First-principles data

We ran ωB97X-D3(BJ) on gaseous NbCl5(CO)⁺ (doublet, cation of: carbonylpentachloroniobium) and found that its largest Cl-Nb-Cl angle is 150 degrees.
We ran ωB97X-D3(BJ) on gaseous Nb(vinyl)Cl4 (name: tetrachloro(vinyl)niobium) and found that its largest Cl-Nb-Cl angle is 167 degrees.